| Formula | Space group | Case | Theory | Result |
|---|---|---|---|---|
| S4 Sn3 Te2 | C2/m | - | optB88-vdW | ΔEf -0.4 eV per atom |
| hcp Ag | - | Pb(Ag) center, 1 out of 36 | HSEsol | DOS within ~0.4 eV of EF 0.222 states/eV per atom |